First-principles data

Within r2SCAN+rVV10, rhombohedral CeAg3I8 [R-3m, No. 166] is found to have a nearest neighbours (Ag–I) of 2.88 Å and a nearest neighbours (Ce–I) of 3.03 Å.
Within r2SCAN shifted to the HSE06 gap, BaSr2H6 [Immm] is found to have a refractive index at 589 nm (along a) of 1.87, a refractive index at 589 nm (along b) of 1.88 and a refractive index at 589 nm (along c) of 1.88.
Within r2SCAN+U, orthorhombic LiMnCrO4 [Imma, No. 74] is found to have a mean electron mass of 1.80 m_e.
Within r2SCAN+rVV10, triclinic TaHI6 [P-1, No. 2] is found to have a mean Bader basin volume (Ta) of 14.3 Å³, a mean Bader basin volume (H) of 4.9 Å³ and a mean Bader basin volume (I) of 43.6 Å³.
tetragonal Fe4CoB2P [I4/mcm, No. 140] was studied in r2SCAN meta-GGA, where its nearest neighbours (B–B) equals 1.84 Å, its nearest neighbours (Co–B) equals 2.15 Å, its nearest neighbours (Fe–B) equals 2.15 Å and its nearest neighbours (Fe–P) equals 2.31 Å.
monoclinic Ag4Te3Se2 [C2/m, No. 12] was studied in r2SCAN+rVV10, where its wavelength (dip in reflectance) equals 420 nm and its reflectance (dip in reflectance) equals 33 %.
cubic GaTi2S4 [Fd-3m, No. 227] was studied in HSE06 hybrid DFT, where its calculated least direct gap equals 0.61 eV.
orthorhombic Ca6Mg5Al [Immm, No. 71] was studied in r2SCAN meta-GGA, where its interband ε2 (3 eV) equals 5.9 and its interband ε2 (5 eV) equals 1.9.
Within r2SCAN meta-GGA, rhombohedral TlMg(SO4)2 [R-3, No. 148] is found to have a mean electron mass of 2.10 m_e.
Within r2SCAN+U shifted to the HSE06 gap, YVF6 [Fm-3m] is found to have a refractive index at long wavelengths of 1.41, an electronic permittivity of 2.00, a refractive index at 589 nm of 1.42, a Abbe number of 64, an onset of direct absorption at 1 per μm of 3.77 eV and a calculated onset above band gap of 0.24 eV.
orthorhombic Ni6Pt5Ga [Immm, No. 71] was studied in r2SCAN meta-GGA, where its density equals 14.9 g/cm³.
triclinic vanadium pentachloride (VCl5) [P-1, No. 2] was studied in r2SCAN+rVV10, where its elastic constant (C24) equals -2.8 GPa, its elastic constant (C25) equals -0.5 GPa, its elastic constant (C26) equals -1.0 GPa, its elastic constant (C34) equals 2.9 GPa, its elastic constant (C35) equals -0.2 GPa and its elastic constant (C36) equals 0.1 GPa.
Within r2SCAN meta-GGA, orthorhombic Sr2Pd4In3 [Cmce, No. 64] is found to have an interband ε2 (3 eV) of 7.4 and an interband ε2 (5 eV) of 4.6.
InTiTaO6 [P-31c] was studied in r2SCAN meta-GGA, where its nearest neighbours (Ti–O) equals 1.96 Å, its nearest neighbours (Ta–O) equals 1.98 Å and its nearest neighbours (In–O) equals 2.19 Å.
Within r2SCAN meta-GGA, TiCoNi2 [P4/mmm] is found to have an energy of formation of -0.34 eV/atom.
Within r2SCAN+U, SrCu(TeO3)2 [C2/c] is found to have a calculated band gap of 2.30 eV.
Within r2SCAN meta-GGA, FePt5Cu2 [I4/mmm] is found to have an elastic constant (C11) of 319 GPa, an elastic constant (C12) of 183 GPa, an elastic constant (C13) of 197 GPa, an elastic constant (C33) of 281 GPa, an elastic constant (C44) of 117 GPa and an elastic constant (C66) of 99.8 GPa.
monoclinic MnScN2 [C2/m, No. 12] was studied in r2SCAN meta-GGA, where its electron mass (along b) equals 0.53 m_e, its electron mass (at 6° from [101]) equals 0.56 m_e and its electron mass (at 5° from [10−1]) equals 5.1 m_e.
Within r2SCAN meta-GGA, orthorhombic Y3RuPt2In2Sn [Amm2, No. 38] is found to have a plasma frequency of 2.88 eV, a rms Fermi velocity of 3.33 ×10⁵ m/s, a resistivity times mean free path of 22.5 ×10⁻¹⁶ Ω m², a lowest plasma frequency of 2.57 eV, a highest plasma frequency of 3.19 eV and a resistivity times mean free path along best axis of 16.2 ×10⁻¹⁶ Ω m².
rhombohedral Pt3Se2 [R32, No. 155] was studied in r2SCAN meta-GGA, where its absorption of a small sphere in water (400 to 700 nm) equals 18 μm²/μm³ and its absorption of a small sphere in water (700 to 1350 nm) equals 4.0 μm²/μm³.
rhombohedral Hf3N2 [R-3c, No. 167] was studied in r2SCAN meta-GGA, where its quadrupole coupling size (N) equals 0.440 MHz and its highest NQR line (N) equals 0.330 MHz.
Within r2SCAN+rVV10, La5ZnSe4 [I4/m] is found to have an electrons per atom (filled shells, La 5d) of 2.2, a band centre from the Fermi level (filled shells, La 5d) of -2.53 eV, an electrons per atom (filled shells, La 4f) of 0.2, a band centre from the Fermi level (filled shells, La 4f) of -2.30 eV, an electrons per atom (filled shells, Zn 3d) of 9.9 and a band centre from the Fermi level (filled shells, Zn 3d) of -7.06 eV.
Within r2SCAN+rVV10, Cs3Na3MgBr8 [R-3m] is found to have a nearest neighbours (Mg–Br) of 2.73 Å, a nearest neighbours (Na–Br) of 2.96 Å and a nearest neighbours (Cs–Br) of 3.53 Å.
Within r2SCAN meta-GGA, orthorhombic Zr3Ir2PdIn2Al [Amm2, No. 38] is found to have a states at the Fermi level per eV per atom of its element (Zr 4d) of 0.34, a states at the Fermi level per eV per atom of its element (Ir 5d) of 0.40, a states at the Fermi level per eV per atom of its element (Pd 4d) of 0.099, a states at the Fermi level per eV per atom of its element (In 5s) of 0.014, a states at the Fermi level per eV per atom of its element (In 5p) of 0.26 and a states at the Fermi level per eV per atom of its element (Al 3p) of 0.19.
monoclinic Li2MnRuO6 [C2, No. 5] was studied in r2SCAN+U shifted to the HSE06 gap, where its refractive index at 589 nm (nearly perpendicular to the bc plane) equals 1.99, its refractive index at 589 nm (along b) equals 2.95 and its refractive index at 589 nm (at 6° from c) equals 2.66.
Within r2SCAN meta-GGA, tetragonal ScNbPd14 [P4/mmm, No. 123] is found to have a width of hyperbolic range of 0.00 eV and a mean interband ε2 from 800 to 2500 nm of 44.
Within r2SCAN+rVV10, tetragonal Mg4MnSe5 [I-4, No. 82] is found to have a nearest neighbours (Mn–Se) of 2.54 Å and a nearest neighbours (Mg–Se) of 2.56 Å.
cubic PaRu3H [Pm-3m, No. 221] was studied in r2SCAN meta-GGA, where its mean Bader basin volume (Pa) equals 17.1 Å³, its mean Bader basin volume (Ru) equals 15.5 Å³ and its mean Bader basin volume (H) equals 2.9 Å³.
Within r2SCAN meta-GGA, Y6RhS5 [C2/m] is found to have a volume of 21.7 Å³/atom.
Within r2SCAN meta-GGA, wurtzite beryllium oxide is found to have a mean Bader basin volume (Be) of 1.4 Å³ and a mean Bader basin volume (O) of 12.3 Å³.
La2MgIr3Si4 [P-4m2] was studied in r2SCAN meta-GGA, where its interband ε2 (3 eV) equals 9.5 and its interband ε2 (5 eV) equals 9.8.
Within r2SCAN meta-GGA, monoclinic MnFeAs4 [P2/m, No. 10] is found to have an elastic constant (C44) of 61.1 GPa, an elastic constant (C55) of 108 GPa, an elastic constant (C66) of 108 GPa, an elastic constant (C15) of 12.1 GPa, an elastic constant (C25) of 3.6 GPa and an elastic constant (C35) of -10.5 GPa.